transition-state theory on rev-vdW-DF2//r2SCAN+rVV10 run on 2×1-reconstructed Si(001) with rebonded SB steps, otherwise H-terminated, reaction PH3(g) → PH2* + H* (dissociative adsorption) at the two atoms of the upper terrace's last dimer (bare Si and bare Si), periodic surface cell, 4.73 nm² (remark: r2SCAN+rVV10 missed its lab check on barriers) finished: log10 of the surface reaction rate constant in s⁻¹, starting from the adsorbed state, at 800 °C = 10.4, log10 of the surface reaction rate constant in s⁻¹, starting from the adsorbed state, at 1000 °C = 10.8
transition-state theory on rev-vdW-DF2//r2SCAN+rVV10 run on α-cristobalite SiO2(101) with 4.9 single silanols per nm², etch step (*NH)(*O)2SiF + HF(g) + HF(g) → (*O)2SiF2···*NH2 + HF(g) (HF adding across the Si-N back bond, with a second HF as the proton's relay; NH in place of one of the site's O neighbours), 1.63 nm² cell (remark: r2SCAN+rVV10 missed its lab check on barriers; the products lie above the transition state) finished: log10 of the surface reaction rate constant in s⁻¹ at 25 °C, from the adsorbed state = 3.2, log10 of the surface reaction rate constant in s⁻¹ at 250 °C, from the adsorbed state = 6.8, log10 of the surface reaction rate constant in s⁻¹ at 600 °C, from the adsorbed state = 8.7
transition-state theory on HSE06-D3(BJ)//r2SCAN+rVV10 run on otherwise H-covered Si(001)-2×1, reaction SiH2Cl* + H* → SiH2* + HCl(g) (elimination from an adsorbed fragment; the group's Cl leaves with the other site's H) at the two atoms of one dimer (Ge-SiH2Cl and Ge-H), 2.36 nm² cell (remark: not checked against measurements; a lower path may exist) finished: log10[k(400 °C)/s⁻¹], starting from the first state of the path = -7.2, log10[k(600 °C)/s⁻¹], starting from the first state of the path = -2.4, log10[k(800 °C)/s⁻¹], starting from the first state of the path = 0.6, log10[k(1000 °C)/s⁻¹], starting from the first state of the path = 2.7